At the r2SCAN+rVV10 level, a full inhibitor layer of 2,2,6,6-tetramethyl-3,5-heptanedione (enol) (bound by Hthd + OH* → C11H19O2* + H2O) on amorphous SiO2 surface bearing 4.1 OH groups per nm² (inhibitor coverage 1.4 nm⁻² (molecules), 1.45 nm² cell) (remark: one patch of a glass that a learned potential made; the full layer is unfavourable at 200 °C and 100 Pa; the slab has a lower form) shows a highest occupied state of the slab referenced to the vacuum level of -5.50 eV and a lowest unoccupied state of the slab, referenced to vacuum of -2.46 eV.

According to HSE06-D3(BJ)//r2SCAN+rVV10, (2×1)-reconstructed Si(100) with each dimer capped by one OH and one H (OH groups all on the same side of the row) (in-plane cell area 1.18 nm²) has a highest occupied state of the slab referenced to the vacuum level of -5.22 eV and a lowest unoccupied state of the slab, referenced to vacuum of -3.23 eV.